Simulation summary

gas-phase reaction CH3CH2SH + Si(O)(OSiH3)3 → CH2CH2SH + Si(OH)(OSiH3)3, second reactant: a molecular model of a non-bridging oxygen, which is an Si-O radical; surface modeled: silica by r²SCAN-D4//ωB97X-D3(BJ) (remark: not checked against measurements) → 298 K activation enthalpy for the doublet channel measured from the separated-reactant asymptote -36.8 kJ mol⁻¹
gas-phase reaction MoOF4 + Si(NH2)(OSiH3)3 → Mo(OSi(OSiH3)3)(NH2)F4, second reactant: a molecular model of an amino group on oxide; surface modeled: silicon oxynitride by ωB97M-V//ωB97X-D3(BJ) (remark: not checked against measurements) → ΔH‡(298 K) relative to separated reactants on the singlet surface 86.7 kJ mol⁻¹
gas-phase reaction TiH(OMe)3 → Ti(OMe)2 + MeOH by CCSD(T)//PBE0-D3(BJ) (remark: not checked against measurements; the saddle lies below the separated products; the products need a change of spin) → ΔH‡ (298 K), one step 231.6 kJ mol⁻¹
gas-phase reaction SiMe(OMe)3 + NH3 → SiMe(NH2)(OMe)2 + MeOH by PBE0-D3(BJ) (remark: not checked against measurements; the barrier from the reactants' complex may be much higher) → single-step enthalpy of the transition state relative to separated reactants at 298 K 111.2 kJ mol⁻¹, entropy of activation at 298 K and 1 bar (elementary step, from separated reactants) -173 J/(mol K)
reaction WOCl4(g) + SiH2Cl2(g) → WO(SiHCl2)Cl3(g) + HCl(g) by r²SCAN-D4//ωB97X-D3(BJ) (ωB97X-V for some structures) (remark: not checked against measurements) → ΔH‡(298 K) relative to separated reactants on the singlet surface 129.6 kJ mol⁻¹
gas-phase reaction Zr(nPr)4 → ZrH(nPr)3 + propene by PBE0-D3(BJ)//ωB97M-V (remark: not checked against measurements; the saddle lies below the separated products) → ΔH‡ (298 K), one step 93.9 kJ mol⁻¹
gas-phase oxidative addition Pt(acac)2 + H2O → PtH(acac)2(OH), acac: acetylacetonate by PW6B95-D3(BJ)//ωB97X-D3(BJ) (remark: the same calculation in ωB97M-V missed its lab check on activation energies) → ΔH‡(298 K) relative to separated reactants on the singlet surface 204.3 kJ mol⁻¹
the gas-phase silylation SiBr4 + SiH4 → SiH3SiBr3 + HBr by ωB97M-V//ωB97X-D3(BJ) (remark: not checked against measurements) → ΔH‡(298 K) relative to separated reactants on the singlet surface 254.2 kJ mol⁻¹
gas-phase reaction MoCl4 + N2H4 → Mo(NH2NH)Cl3 + HCl by PW6B95-D3(BJ)//ωB97X-D3(BJ) (remark: the same calculation in ωB97M-V missed its lab check on activation energies; the saddle lies below the separated products) → ΔH‡(298 K) relative to separated reactants on the triplet surface -20.3 kJ mol⁻¹
gas-phase reaction Zn(CH3)2 + CH3OH → Zn(CH3O)(CH3) + CH4 by r²SCAN-D4//ωB97X-D3(BJ) (remark: the same calculation in ωB97M-V missed its lab check on activation energies) → ΔH‡(298 K) relative to separated reactants on the singlet surface 49.0 kJ mol⁻¹
gas-phase reaction CH3CH(OH)CH2NCH2 → CH2CHCH2NCH2 + H2O by CCSD(T)//PBE0-D3(BJ) (remark: the same calculation in ωB97M-V missed its lab check on main-group barriers) → enthalpy of activation at 298 K for a single step 278.1 kJ mol⁻¹
vapor-phase conversion of IrCl3 and Zn(C2H5)2 into Ir(C2H5)Cl2 and Zn(C2H5)Cl by exchange of ligands by PBE0-D3(BJ)//ωB97X-D3(BJ) (remark: not checked against measurements; strong spin-orbit coupling is left out) → ΔH‡(298 K) relative to separated reactants on the triplet surface -66.2 kJ mol⁻¹
vapor-phase conversion of WF6 and CH3 into WF5 and CH3F by an abstraction mechanism by PBE0-D3(BJ)//ωB97X-D3(BJ) (remark: the same calculation in ωB97M-V missed its lab check on activation energies; strong spin-orbit coupling is left out) → 298 K activation enthalpy for the doublet channel measured from the separated-reactant asymptote 55.4 kJ mol⁻¹
gas-phase reaction Si(NEtMe)4 + HF → SiF(NEtMe)3 + HNEtMe by ωB97M(2)//PBE0-D3(BJ) (remark: not checked against measurements; the barrier from the reactants' complex may be much higher) → single-step enthalpy of the transition state relative to separated reactants at 298 K 32.7 kJ mol⁻¹
homogeneous gas reaction MoO2F2 + H2 → Mo(OH)2F2 (addition route) by r²SCAN-D4//ωB97X-D3(BJ) (remark: not checked against measurements) → ΔH‡(298 K) relative to separated reactants on the singlet surface 189.5 kJ mol⁻¹
gas-phase reaction RuHF2 → RuF + HF by r²SCAN-D4//PBE0-D3(BJ) (remark: not checked against measurements; the saddle lies below the separated products) → ΔH‡ (298 K), one step 151.5 kJ mol⁻¹
oxidative addition Mo(CO)5(g) + H2O(g) → MoH(OH)(CO)5(g) by PW6B95-D3(BJ)//ωB97X-D3(BJ) (remark: the same calculation in ωB97M-V missed its lab check on activation energies) → ΔH‡(298 K) relative to separated reactants on the singlet surface 113.1 kJ mol⁻¹
the gas-phase reaction Ta(CH3O)5 → Ta(CH3O)3(HCHO) + CH3OH by RPBE//PBE0-D3(BJ) (remark: the same calculation in ωB97M-V missed its lab check on main-group barriers) → enthalpy of activation at 298 K for a single step 176.9 kJ mol⁻¹
the gas-phase reaction SiH3(tBu) → SiH4 + Me2C=CH2 by CCSD(T)//PBE0-D3(BJ) (remark: not checked against measurements) → ΔH‡ (298 K), one step 364.5 kJ mol⁻¹
gas-phase reaction Rh(C5Me5)(CO)2 + NH3 → Rh(NH2)(CO)2 + C5Me5H by PBE0-D3(BJ) (remark: not checked against measurements; the saddle lies below the separated products; the barrier from the reactants' complex may be much higher) → single-step enthalpy of the transition state relative to separated reactants at 298 K 135.2 kJ mol⁻¹, entropy of activation at 298 K and 1 bar (elementary step, from separated reactants) -157 J/(mol K)
oxidative addition Pt(CH2CHCH2)2(g) + Si2H6(g) → Pt(CH2CHCH2)2(SiH3)2(g) by ωB97M-V//ωB97X-D3(BJ) (remark: this method missed its lab check on activation energies) → ΔH‡(298 K) relative to separated reactants on the singlet surface 39.8 kJ mol⁻¹
gas-phase oxidative addition MoCp(CO)(NO) + CH3OH → MoH(CH3O)Cp(CO)(NO) by PBE0-D3(BJ)//ωB97X-D3(BJ) (ωB97X-V for some structures) (remark: the same calculation in ωB97M-V missed its lab check on activation energies) → ΔH‡(298 K) relative to separated reactants on the singlet surface -16.4 kJ mol⁻¹
gas-phase reaction SiH3(NEt2) + H2O → SiH2(NEt2)(OH) + H2 by ωB97M-V//PBE0-D3(BJ) (remark: not checked against measurements; the barrier from the reactants' complex may be much higher) → single-step enthalpy of the transition state relative to separated reactants at 298 K 122.8 kJ mol⁻¹, Gibbs free energy of activation at 298 K and 1 bar (one step, relative to separated reactants) 172 kJ mol⁻¹, Gibbs free energy of activation at 500 K and 1 bar (one step, relative to separated reactants) 206 kJ mol⁻¹, Gibbs free energy of activation at 700 K and 1 bar (one step, relative to separated reactants) 239 kJ mol⁻¹
gas-phase reaction Ni(dmap)2 + HF → NiF(dmap) + Hdmap, dmap: 1-dimethylamino-2-propoxo by r²SCAN-D4//PBE0-D3(BJ) (remark: not checked against measurements; the saddle lies below the separated products; a ground state's spin is unsure; the reactants first form a complex; the products need a change of spin; the barrier from the reactants' complex may be much higher) → single-step enthalpy of the transition state relative to separated reactants at 298 K -29.3 kJ mol⁻¹